Within r2SCAN, Tm6BiO12 (#148) (remark: 4f levels left out) is found to have a non-4f contribution to the total magnetic moment of 1 μB per formula unit, a μ₀M (excl. 4f moments) of 0.046 T and a spin polarization P at EF (%, excl. 4f moments) of -100.
SmCoGe (#62) was studied in r2SCAN, where its non-4f contribution to the total magnetic moment equals 0.00 μB per formula unit.
double perovskite Nd2MgIrO6 was studied in r2SCAN, where its non-4f contribution to the total magnetic moment equals 0.00 μB per formula unit.
Within r2SCAN, pyrochlore Er2Ru2O7 is found to have a non-4f contribution to the total magnetic moment of 0.00 μB per formula unit.
Within r2SCAN+rVV10, TbScSb (#129) is found to have a non-4f contribution to the total magnetic moment of 0.31 μB per formula unit, a μ₀M (excl. 4f moments) of 0.048 T and a spin polarization P at EF (%, excl. 4f moments) of 27.
Within r2SCAN+rVV10, Pr3MnBi5 (#193) is found to have a non-4f contribution to the total magnetic moment of 3.89 μB per formula unit, a μ₀M (excl. 4f moments) of 0.17 T and a spin polarization P at EF (%, excl. 4f moments) of 31.
TbFe4Al8 (I4/mmm) was studied in r2SCAN, where its non-4f contribution to the total magnetic moment equals 7.07 μB per formula unit, its μ₀M (excl. 4f moments) equals 0.43 T and its spin polarization P at EF (%, excl. 4f moments) equals -45.
Within r2SCAN+U, Ho2Fe2O7 (#227) (remark: 4f levels left out) is found to have a non-4f contribution to the total magnetic moment of 8 μB per formula unit, a μ₀M (excl. 4f moments) of 0.75 T and a spin polarization P at EF (%, excl. 4f moments) of 100.